Task: estimate the r2SCAN result for Al at the bcc W Σ5 (310)[001] symmetric tilt GB (most stable solute configuration, Γ = 1/0.79 atoms/nm²).
Answer: d_min(Al-W) at the Al solute 2.59 Å, net Bader charge of the Al solute 1.58 e and Voronoi cell volume of the Al solute 16.8 Å^3